We ran harmonic transition-state theory on RPBE//rev-vdW-DF2 on the reaction Ni(dmap)2* → Ni(dmap)* + dmap* on Ni/Si-terminated NiSi(111) (dmap: 1-dimethylamino-2-propoxide) and found that its base-10 logarithm of the forward reaction rate constant in s⁻¹ at 200 °C is 10.7, its base-10 logarithm of the forward reaction rate constant in s⁻¹ at 300 °C is 11.0, its base-10 logarithm of the forward reaction rate constant in s⁻¹ at 400 °C is 11.2, its log10(k_rev/s⁻¹) at 300 °C, per site at unit coverages is 3.8 and its log10 of the reactive uptake coefficient per gas-surface collision at T = 300 °C is 0.0. When *Rh(CH₂CHCH₂)(CO)₂ → *Rh(CH₂CHCH)(CO)₂ + *H on CO*-precovered Rh(211), 7.5 CO* nm⁻² (lateral cell area: 1.07 nm²) is calculated with harmonic transition-state theory on r2SCAN+rVV10//rev-vdW-DF2 (remark: the same calculation in rev-vdW-DF2 missed its lab check on clean surfaces' barriers; the layer rearranges into a higher form than its reference, and a lower one may exist; the barrier may be too high, as the path starts above the reactants' lowest state; the slab's lower magnetic state isn't used; may be too fast, as any rise to the separated fragments isn't counted), the base-10 logarithm of the forward reaction rate constant in s⁻¹ at 200 °C is 4.6, the base-10 logarithm of the forward reaction rate constant in s⁻¹ at 300 °C is 6.0 and the base-10 logarithm of the forward reaction rate constant in s⁻¹ at 400 °C is 7.0. When the reaction Mo(CH2CHCH2)Cp(CO)2* → Mo(cyclo[CCHCHCHCH])(CH2CHCH2)(CO)2* + H* on Mo(321) precovered with 10.8 O per nm² (lateral cell area: 1.67 nm²) is calculated with harmonic transition-state theory on RPBE//rev-vdW-DF2 (remark: an adsorbed state may be short-lived; it may split as it lands; the barrier may be far too high, as the path may not begin at the reactant's lowest pose; may be too fast, as any rise to the separated fragments isn't counted; the reactant is unbound in this method, so this means little), the base-10 logarithm of the forward reaction rate constant in s⁻¹ at 200 °C is -14.3, the base-10 logarithm of the forward reaction rate constant in s⁻¹ at 300 °C is -10.0 and the base-10 logarithm of the forward reaction rate constant in s⁻¹ at 400 °C is -7.0. When the reaction Pt(CH3)(Cp)* → Pt(CH3)* + (Cp)* on Pt(111) is calculated with harmonic transition-state theory on r2SCAN+rVV10//rev-vdW-DF2 (remark: the same calculation in rev-vdW-DF2 missed its lab check on barriers; an adsorbate's ring lies on the surface, and has nearly left its metal; the saddle has no imaginary mode on a rigid slab), the base-10 logarithm of the forward reaction rate constant in s⁻¹ at 200 °C is 8.7, the base-10 logarithm of the forward reaction rate constant in s⁻¹ at 300 °C is 9.5 and the base-10 logarithm of the forward reaction rate constant in s⁻¹ at 400 °C is 10.2. When the reaction AlH3(N(CH3)3)* → AlH2(N(CH3)3)* + H* on Al-terminated RuAl(100) precovered with 2.5 Me-amd per nm² (1.61 nm² cell, Me-amd: N,N'-dimethylacetamidinate) is calculated with harmonic transition-state theory on RPBE//rev-vdW-DF2 (remark: may be too fast, as any rise to the separated fragments isn't counted), the base-10 logarithm of the forward reaction rate constant in s⁻¹ at 200 °C is 4.4, the base-10 logarithm of the forward reaction rate constant in s⁻¹ at 300 °C is 5.9 and the base-10 logarithm of the forward reaction rate constant in s⁻¹ at 400 °C is 7.0. When the reaction iPr-amd* → CH3CH(CH3)NC(CH2)NCH(CH3)CH3* + H* on Al/Cu-terminated η2-CuAl(001) (axes b < c < a) (iPr-amd: N,N'-diisopropylacetamidinate) is calculated with harmonic transition-state theory on RPBE//rev-vdW-DF2, the base-10 logarithm of the forward reaction rate constant in s⁻¹ at 200 °C is -3.9, the base-10 logarithm of the forward reaction rate constant in s⁻¹ at 300 °C is -1.0, the base-10 logarithm of the forward reaction rate constant in s⁻¹ at 400 °C is 1.1 and the log10(k_rev/s⁻¹) at 300 °C, per site at unit coverages is 5.0. We ran harmonic transition-state theory on r2SCAN+rVV10//rev-vdW-DF2 on the reaction Ru(acac)2(CO)2* → Ru(CH3C(O)CHC(CH2)O)(acac)(CO)2* + H* on Ru(10-15) precovered with 1.2 acac per nm² (1.69 nm² cell, acac: acetylacetonate) (remark: the same calculation in rev-vdW-DF2 missed its lab check on clean surfaces' barriers; may be too fast, as any rise to the separated fragments isn't counted) and found that its base-10 logarithm of the forward reaction rate constant in s⁻¹ at 200 °C is 11.7, its base-10 logarithm of the forward reaction rate constant in s⁻¹ at 300 °C is 11.8 and its base-10 logarithm of the forward reaction rate constant in s⁻¹ at 400 °C is 11.9. When the reaction Hf(CH3O)(MeCp)2N* → Hf(MeCp)2N* + CH3O* on Hf/N-terminated HfN(100) is calculated with harmonic transition-state theory on r2SCAN+rVV10//rev-vdW-DF2 (remark: the same calculation in rev-vdW-DF2 missed its lab check on barriers), the base-10 logarithm of the forward reaction rate constant in s⁻¹ at 200 °C is -0.4, the base-10 logarithm of the forward reaction rate constant in s⁻¹ at 300 °C is 2.1 and the base-10 logarithm of the forward reaction rate constant in s⁻¹ at 400 °C is 3.8. We ran harmonic transition-state theory on rev-vdW-DF2 on the reaction SiH2I2* → SiH2I* + I* on Si-terminated IrSi(011) (axes b < a < c) precovered with 7.6 Si per nm² (1.57 nm² cell) (remark: this method missed its lab check on clean surfaces' barriers; DFT didn't follow the whole path) and found that its base-10 logarithm of the forward reaction rate constant in s⁻¹ at 200 °C is 11.4, its base-10 logarithm of the forward reaction rate constant in s⁻¹ at 300 °C is 11.6, its base-10 logarithm of the forward reaction rate constant in s⁻¹ at 400 °C is 11.7 and its log10 of the reactive uptake coefficient per gas-surface collision at T = 300 °C is -0.5. When H elimination from AlH(N(CH₃)₃)* on Al-terminated NiAl(100), yielding Al(N(CH₃)₃)* + H* is calculated with harmonic transition-state theory on RPBE//rev-vdW-DF2, the base-10 logarithm of the forward reaction rate constant in s⁻¹ at 200 °C is 10.4, the base-10 logarithm of the forward reaction rate constant in s⁻¹ at 300 °C is 10.9, the base-10 logarithm of the forward reaction rate constant in s⁻¹ at 400 °C is 11.3 and the log10(k_rev/s⁻¹) at 300 °C, per site at unit coverages is 6.7. We ran harmonic transition-state theory on rev-vdW-DF2 on the elementary step CH₃F* → CH₃* + F* at the Si/Ti-terminated (0001) surface of Ti₅Si₃ (remark: this method missed its lab check on barriers; the program warned about an electronic state) and found that its base-10 logarithm of the forward reaction rate constant in s⁻¹ at 200 °C is 9.1, its base-10 logarithm of the forward reaction rate constant in s⁻¹ at 300 °C is 9.8, its base-10 logarithm of the forward reaction rate constant in s⁻¹ at 400 °C is 10.4, its log10(k_rev/s⁻¹) at 300 °C, per site at unit coverages is -23.3 and its log10 of the reactive uptake coefficient per gas-surface collision at T = 300 °C is -0.7. When the reaction Ir(hfac)(CO)2* → Ir(CO)2* + hfac* on Ir(211) precovered with 5.5 CH3 per nm² (1.82 nm² cell, hfac: hexafluoroacetylacetonate) is calculated with harmonic transition-state theory on r2SCAN+rVV10//rev-vdW-DF2 (remark: the same calculation in rev-vdW-DF2 missed its lab check on clean surfaces' barriers; may be too fast, as any rise to the separated fragments isn't counted), the base-10 logarithm of the forward reaction rate constant in s⁻¹ at 200 °C is 6.7, the base-10 logarithm of the forward reaction rate constant in s⁻¹ at 300 °C is 7.8, the base-10 logarithm of the forward reaction rate constant in s⁻¹ at 400 °C is 8.6 and the log10 of the unblocked reaction probability per gas-surface encounter at 300 °C (no blocking by the layer) is 0.0. We ran harmonic transition-state theory on optB88-vdW//rev-vdW-DF2 on H transfer from adsorbed SiHI to the Si/Ti-terminated C54-TiSi₂(131) surface (unit cell with a < b < c) to give SiI* and H* (remark: the same calculation in rev-vdW-DF2 missed its lab check on barriers) and found that its base-10 logarithm of the forward reaction rate constant in s⁻¹ at 200 °C is 9.4, its base-10 logarithm of the forward reaction rate constant in s⁻¹ at 300 °C is 10.1, its base-10 logarithm of the forward reaction rate constant in s⁻¹ at 400 °C is 10.6 and its log10(k_rev/s⁻¹) at 300 °C, per site at unit coverages is 9.5. We ran harmonic transition-state theory on RPBE//rev-vdW-DF2 on Al(C₂H₅)Cl₂(a) → Al(C₂H₅)Cl(a) + Cl(a) on the Al-terminated (101̄1) face of Ni₂Al₃ and found that its base-10 logarithm of the forward reaction rate constant in s⁻¹ at 200 °C is 9.5, its base-10 logarithm of the forward reaction rate constant in s⁻¹ at 300 °C is 10.1, its base-10 logarithm of the forward reaction rate constant in s⁻¹ at 400 °C is 10.6, its log10(k_rev/s⁻¹) at 300 °C, per site at unit coverages is 10.6 and its log10 of the reactive uptake coefficient per gas-surface collision at T = 300 °C is 0.0. When the reaction Mo((CH3)3CN)2(N(CH3)2)2* → Mo((CH3)3CN)2(CH3NCH2)(N(CH3)2)* + H* on Si-terminated tetragonal MoSi2(112) precovered with 4.8 H per nm² (lateral cell area: 1.65 nm²) is calculated with harmonic transition-state theory on rev-vdW-DF2 (remark: this method missed its lab check on clean surfaces' barriers; the barrier may be far too high, as the path may not begin at the reactant's lowest pose; the surface itself rearranges; the layer rearranges into a higher form than its reference, and a lower one may exist; may be too fast, as any rise to the separated fragments isn't counted), the base-10 logarithm of the forward reaction rate constant in s⁻¹ at 200 °C is 0.9, the base-10 logarithm of the forward reaction rate constant in s⁻¹ at 300 °C is 2.7, the base-10 logarithm of the forward reaction rate constant in s⁻¹ at 400 °C is 4.0 and the log10 of the unblocked reaction probability per gas-surface encounter at 300 °C (no blocking by the layer) is 0.0. When the SiBr₂CH₃* → CH₃* + SiBr₂* step on the Si-terminated ZrSi₂(021) slab (bulk axes ordered c < a < b) is calculated with harmonic transition-state theory on rev-vdW-DF2 (remark: this method missed its lab check on barriers), the base-10 logarithm of the forward reaction rate constant in s⁻¹ at 200 °C is -2.4, the base-10 logarithm of the forward reaction rate constant in s⁻¹ at 300 °C is 0.2, the base-10 logarithm of the forward reaction rate constant in s⁻¹ at 400 °C is 2.0 and the log10(k_rev/s⁻¹) at 300 °C, per site at unit coverages is -2.5. We ran harmonic transition-state theory on RPBE//rev-vdW-DF2 on the reaction SiH3N(CH3)2* → SiH2N(CH3)2* + H* on Ru/Si-terminated CsCl-type RuSi(110) precovered with 12.3 F per nm² (0.97 nm² cell) (remark: the surface itself rearranges; the layer rearranges into a lower form than its reference; an adsorbed state may be short-lived; it may split as it lands; the layer has a lower arrangement that the search missed; counts from the reactant's rearranged layer; may include a further rebuilding of the surface; may be too fast, as any rise to the separated fragments isn't counted) and found that its base-10 logarithm of the forward reaction rate constant in s⁻¹ at 200 °C is 8.3, its base-10 logarithm of the forward reaction rate constant in s⁻¹ at 300 °C is 9.2 and its base-10 logarithm of the forward reaction rate constant in s⁻¹ at 400 °C is 9.8. We ran harmonic transition-state theory on r2SCAN+rVV10//rev-vdW-DF2 on the bond scission step RhF₄* → RhF₃* + F* on the Al/Rh-terminated (110) facet of RhAl at an initial coverage of 7.9 C* per nm² (lateral cell area: 1.01 nm²) (remark: the same calculation in rev-vdW-DF2 missed its lab check on clean surfaces' barriers; the surface itself rearranges; the layer rearranges into a lower form than its reference; the layer has a lower arrangement that the search missed; counts from the reactant's rearranged layer; may include a further rebuilding of the surface; the layer is metastable; no saddle was found on the path; further bonds break past the saddle) and found that its base-10 logarithm of the forward reaction rate constant in s⁻¹ at 200 °C is 13.0, its base-10 logarithm of the forward reaction rate constant in s⁻¹ at 300 °C is 13.1 and its base-10 logarithm of the forward reaction rate constant in s⁻¹ at 400 °C is 13.1. We ran harmonic transition-state theory on optB88-vdW//rev-vdW-DF2 on surface reaction Al(CH₃)₂Cl₂* → Al(CH₃)Cl₂* + CH₃* over Al-terminated D0_23-ZrAl₃(110) (remark: the same calculation in rev-vdW-DF2 missed its lab check on barriers; the saddle is mainly another motion than the bond's breaking; further bonds break past the saddle) and found that its base-10 logarithm of the forward reaction rate constant in s⁻¹ at 200 °C is 7.3, its base-10 logarithm of the forward reaction rate constant in s⁻¹ at 300 °C is 8.3, its base-10 logarithm of the forward reaction rate constant in s⁻¹ at 400 °C is 8.9 and its log10(k_rev/s⁻¹) at 300 °C, per site at unit coverages is 5.2. When Ti(CH₃)Cl₂* dissociation into TiCl₂* and CH₃* on the N/Ti-terminated TiN(100) surface is calculated with harmonic transition-state theory on r2SCAN+rVV10//rev-vdW-DF2 (remark: the same calculation in rev-vdW-DF2 missed its lab check on barriers), the base-10 logarithm of the forward reaction rate constant in s⁻¹ at 200 °C is -0.2, the base-10 logarithm of the forward reaction rate constant in s⁻¹ at 300 °C is 2.0, the base-10 logarithm of the forward reaction rate constant in s⁻¹ at 400 °C is 3.6 and the log10(k_rev/s⁻¹) at 300 °C, per site at unit coverages is 6.3. We ran harmonic transition-state theory on rev-vdW-DF2 on the reaction AlH2(hfac)* → AlH2* + hfac* on Al/Cu-terminated θ-CuAl2(101) (hfac: hexafluoroacetylacetonate) (remark: this method missed its lab check on barriers; the saddle has no imaginary mode on a rigid slab; the surface itself rearranges; the barrier may be too low, as DFT didn't follow the whole path; DFT didn't follow the whole path) and found that its base-10 logarithm of the forward reaction rate constant in s⁻¹ at 200 °C is -1.2, its base-10 logarithm of the forward reaction rate constant in s⁻¹ at 300 °C is 1.3, its base-10 logarithm of the forward reaction rate constant in s⁻¹ at 400 °C is 3.1 and its log10 of the reactive uptake coefficient per gas-surface collision at T = 300 °C is -0.5. When the reaction NiCp(NO)* → Ni(Cp)* + NO* on Ni-terminated δ-Ni2Si(100) (axes b < a < c) precovered with 3.8 Cl per nm² (lateral cell area: 1.05 nm²) is calculated with harmonic transition-state theory on optB88-vdW//rev-vdW-DF2 (remark: the same calculation in rev-vdW-DF2 missed its lab check on clean surfaces' barriers; the layer rearranges into a higher form than its reference, and a lower one may exist; an adsorbate's ring lies on the surface, and has nearly left its metal; may be too fast, as any rise to the separated fragments isn't counted), the base-10 logarithm of the forward reaction rate constant in s⁻¹ at 200 °C is 7.5, the base-10 logarithm of the forward reaction rate constant in s⁻¹ at 300 °C is 8.6 and the base-10 logarithm of the forward reaction rate constant in s⁻¹ at 400 °C is 9.3. We ran harmonic transition-state theory on RPBE//rev-vdW-DF2 on the reaction Ni(iPr-dad)2* → Ni(CH3CH(CH3)NCHCHNC(CH3)CH3)(iPr-dad)* + H* on Ni(111) (iPr-dad: 1,4-diisopropyl-1,4-diazabutadiene) (remark: the barrier may be far too high, as the path may not begin at the reactant's lowest pose; the reactant is unbound in this method, so this means little) and found that its base-10 logarithm of the forward reaction rate constant in s⁻¹ at 200 °C is 5.6, its base-10 logarithm of the forward reaction rate constant in s⁻¹ at 300 °C is 7.1 and its base-10 logarithm of the forward reaction rate constant in s⁻¹ at 400 °C is 8.1. We ran harmonic transition-state theory on optB88-vdW//rev-vdW-DF2 on Cl–H bond cleavage in HCl* on Si-terminated NbSi₂(101̄2) precovered to 13.7 F per nm² (lateral cell area: 1.53 nm²) (remark: the same calculation in rev-vdW-DF2 missed its lab check on clean surfaces' barriers; the surface itself rearranges; the layer rearranges into a higher form than its reference, and a lower one may exist; may include a further rebuilding of the surface) and found that its base-10 logarithm of the forward reaction rate constant in s⁻¹ at 200 °C is 7.6, its base-10 logarithm of the forward reaction rate constant in s⁻¹ at 300 °C is 8.1, its base-10 logarithm of the forward reaction rate constant in s⁻¹ at 400 °C is 8.5 and its log10(k_rev/s⁻¹) at 300 °C, per site at unit coverages is 2.0. We ran harmonic transition-state theory on optB88-vdW//rev-vdW-DF2 on the reaction Hf(Cp)* → Hf* + (Cp)* on Si-terminated HfSi(210) (axes b < c < a) (remark: the same calculation in rev-vdW-DF2 missed its lab check on barriers; a much lower path may exist) and found that its base-10 logarithm of the forward reaction rate constant in s⁻¹ at 200 °C is -7.7, its base-10 logarithm of the forward reaction rate constant in s⁻¹ at 300 °C is -4.1, its base-10 logarithm of the forward reaction rate constant in s⁻¹ at 400 °C is -1.5 and its log10(k_rev/s⁻¹) at 300 °C, per site at unit coverages is 8.9. We ran harmonic transition-state theory on rev-vdW-DF2 on the reaction MoNI3* + H* → MoNI2* + HI* on Mo/N-terminated β-Mo2N(001) (remark: this method missed its lab check on barriers; the program warned about an electronic state; the barrier may be far too high, as the path may not begin at the reactant's lowest pose; the path's real top is probably higher; probably too high; only an estimate, as no saddle converged) and found that its log10 of the site-normalized forward rate constant in s⁻¹ at unit coverages, 200 °C is -10.8, its log10 of the site-normalized forward rate constant in s⁻¹ at unit coverages, 300 °C is -6.5, its log10 of the site-normalized forward rate constant in s⁻¹ at unit coverages, 400 °C is -3.4 and its log10(k_rev/s⁻¹) at 300 °C, per site at unit coverages is 9.7.